Ge (germanium), Hᵢ defect, at the measured lattice, charge 0, spin 1/2, about D3d symmetry, nucleus: Ge with 4 Ge at 2.43 to 2.45 Å, 3.71 Å from the atom with the most spin, mean of 6 alike by HSE06 (remark: this charge is never the stable one; probably depends on the cell's size; the isotropic part lacks core polarization) → ⁷³Ge principal hyperfine coupling constant of smallest magnitude -12.4 MHz, intermediate-magnitude principal value of the ⁷³Ge hyperfine tensor -13.0 MHz, largest-magnitude principal value of the ⁷³Ge hyperfine tensor -13.5 MHz